First-principles data

* kukharenkoite-(La) (Ba2La(CO3)3F): r2SCAN meta-GGA avg. Bader vol. (Ba) 23.5 Å^3, avg. Bader vol. (La) 17.5 Å^3, avg. Bader vol. (C) 3.2 Å^3, avg. Bader vol. (O) 14.4 Å^3, avg. Bader vol. (F) 14.8 Å^3
* Ni5GaSe8 (space group F-43m): r2SCAN meta-GGA avg. Bader vol. (Ni) 11.5 Å^3, avg. Bader vol. (Ga) 14.8 Å^3, avg. Bader vol. (Se) 23.9 Å^3
* La4As2SeS (space group Imma): r2SCAN+rVV10 avg. Bader vol. (La) 23.0 Å^3, avg. Bader vol. (As) 34.4 Å^3, avg. Bader vol. (Se) 33.1 Å^3, avg. Bader vol. (S) 30.4 Å^3
* Ag4Zn2F9 (space group C2/c): r2SCAN meta-GGA avg. Bader vol. (Ag) 18.2 Å^3, avg. Bader vol. (Zn) 8.9 Å^3, avg. Bader vol. (F) 13.5 Å^3
* Y2Ga2Al (space group Immm): r2SCAN meta-GGA avg. Bader vol. (Y) 17.5 Å^3, avg. Bader vol. (Ga) 27.8 Å^3, avg. Bader vol. (Al) 18.4 Å^3
* La2Fe3Sn5 (space group C2/m): r2SCAN meta-GGA avg. Bader vol. (La) 23.4 Å^3, avg. Bader vol. (Fe) 16.5 Å^3, avg. Bader vol. (Sn) 26.3 Å^3
* SrMgSb2 (space group I4/mmm): r2SCAN+rVV10 avg. Bader vol. (Sr) 20.8 Å^3, avg. Bader vol. (Mg) 7.2 Å^3, avg. Bader vol. (Sb) 45.2 Å^3
* Ti4AuC2Bi (space group P-6m2): r2SCAN meta-GGA avg. Bader vol. (Ti) 9.8 Å^3, avg. Bader vol. (Au) 24.9 Å^3, avg. Bader vol. (C) 14.0 Å^3, avg. Bader vol. (Bi) 26.8 Å^3
* BaRhZn3 (space group Pm-3m): r2SCAN meta-GGA avg. Bader vol. (Ba) 27.8 Å^3, avg. Bader vol. (Rh) 23.4 Å^3, avg. Bader vol. (Zn) 21.2 Å^3
* Mn2PtSb6 (space group P-31m): r2SCAN meta-GGA avg. Bader vol. (Mn) 13.5 Å^3, avg. Bader vol. (Pt) 24.8 Å^3, avg. Bader vol. (Sb) 27.6 Å^3
* GaSn2Bi (space group P4/mmm): r2SCAN+rVV10 avg. Bader vol. (Ga) 21.9 Å^3, avg. Bader vol. (Sn) 26.8 Å^3, avg. Bader vol. (Bi) 29.8 Å^3
* Sc2CoZnC (space group P4/mmm): r2SCAN meta-GGA avg. Bader vol. (Sc) 11.0 Å^3, avg. Bader vol. (Co) 16.3 Å^3, avg. Bader vol. (Zn) 24.1 Å^3, avg. Bader vol. (C) 12.8 Å^3
* Zn2Sn2Sb3As (space group C2): r2SCAN+rVV10 avg. Bader vol. (Zn) 18.1 Å^3, avg. Bader vol. (Sn) 28.8 Å^3, avg. Bader vol. (Sb) 37.0 Å^3, avg. Bader vol. (As) 30.8 Å^3
* La6SnAs2Se3 (space group C2/m): r2SCAN+rVV10 avg. Bader vol. (La) 23.7 Å^3, avg. Bader vol. (Sn) 41.3 Å^3, avg. Bader vol. (As) 35.7 Å^3, avg. Bader vol. (Se) 34.6 Å^3
* CeCuAl (space group P-62m): r2SCAN meta-GGA avg. Bader vol. (Ce) 21.8 Å^3, avg. Bader vol. (Cu) 21.2 Å^3, avg. Bader vol. (Al) 17.5 Å^3
* Rb3USn2S6 (space group C2/m): r2SCAN+rVV10 avg. Bader vol. (Rb) 27.8 Å^3, avg. Bader vol. (U) 18.9 Å^3, avg. Bader vol. (Sn) 23.1 Å^3, avg. Bader vol. (S) 31.5 Å^3
* ErMn2Ge2 (space group I4/mmm): r2SCAN meta-GGA avg. Bader vol. (Er) 16.6 Å^3, avg. Bader vol. (Mn) 13.9 Å^3, avg. Bader vol. (Ge) 22.2 Å^3
* K6Pd3Br4Cl8 (space group Amm2): r2SCAN+rVV10 avg. Bader vol. (K) 20.5 Å^3, avg. Bader vol. (Pd) 21.7 Å^3, avg. Bader vol. (Br) 36.8 Å^3, avg. Bader vol. (Cl) 30.8 Å^3
* MgNi2TeO6 (space group P21/c): r2SCAN+U avg. Bader vol. (Mg) 4.9 Å^3, avg. Bader vol. (Ni) 9.3 Å^3, avg. Bader vol. (Te) 8.3 Å^3, avg. Bader vol. (O) 12.1 Å^3
* Sr3Mn2AlO9 (space group P-3m1): r2SCAN+U avg. Bader vol. (Sr) 14.6 Å^3, avg. Bader vol. (Mn) 6.5 Å^3, avg. Bader vol. (Al) 3.2 Å^3, avg. Bader vol. (O) 11.7 Å^3
* RbK3Ru2O8 (space group P-3m1): r2SCAN meta-GGA avg. Bader vol. (Rb) 24.6 Å^3, avg. Bader vol. (K) 22.0 Å^3, avg. Bader vol. (Ru) 12.8 Å^3, avg. Bader vol. (O) 19.4 Å^3
* Pd2CuAl (space group P4/mmm): r2SCAN meta-GGA avg. Bader vol. (Pd) 18.5 Å^3, avg. Bader vol. (Cu) 11.4 Å^3, avg. Bader vol. (Al) 5.9 Å^3
* FeCoP (space group P4/nmm): r2SCAN meta-GGA avg. Bader vol. (Fe) 10.4 Å^3, avg. Bader vol. (Co) 9.4 Å^3, avg. Bader vol. (P) 13.8 Å^3
* Na2U3Po6 (space group C2/m): r2SCAN+rVV10 avg. Bader vol. (Na) 10.2 Å^3, avg. Bader vol. (U) 25.0 Å^3, avg. Bader vol. (Po) 51.2 Å^3
* Ta3NbSn (space group C2/c): r2SCAN meta-GGA avg. Bader vol. (Ta) 18.4 Å^3, avg. Bader vol. (Nb) 16.8 Å^3, avg. Bader vol. (Sn) 21.5 Å^3
* Cu3As (space group Pm-3m): r2SCAN meta-GGA avg. Bader vol. (Cu) 11.4 Å^3, avg. Bader vol. (As) 16.7 Å^3
* YSc5Ga3 (space group P63/mcm): r2SCAN meta-GGA avg. Bader vol. (Y) 18.0 Å^3, avg. Bader vol. (Sc) 14.0 Å^3, avg. Bader vol. (Ga) 34.4 Å^3
* Y4W2Zn3C3 (space group C2/c): r2SCAN meta-GGA avg. Bader vol. (Y) 15.3 Å^3, avg. Bader vol. (W) 17.4 Å^3, avg. Bader vol. (Zn) 22.8 Å^3, avg. Bader vol. (C) 14.4 Å^3
* Cs3ReF8 (space group P63mc): r2SCAN meta-GGA avg. Bader vol. (Cs) 35.1 Å^3, avg. Bader vol. (Re) 10.2 Å^3, avg. Bader vol. (F) 15.6 Å^3
* Na3CeSn2Se6 (space group C2/m): r2SCAN+rVV10 avg. Bader vol. (Na) 9.7 Å^3, avg. Bader vol. (Ce) 19.8 Å^3, avg. Bader vol. (Sn) 21.1 Å^3, avg. Bader vol. (Se) 36.3 Å^3
* LaAu2 (space group P6/mmm): r2SCAN meta-GGA avg. Bader vol. (La) 21.7 Å^3, avg. Bader vol. (Au) 25.6 Å^3
* Ruddlesden–Popper NaPrTiO4: r2SCAN meta-GGA avg. Bader vol. (Na) 9.0 Å^3, avg. Bader vol. (Pr) 16.4 Å^3, avg. Bader vol. (Ti) 7.1 Å^3, avg. Bader vol. (O) 14.7 Å^3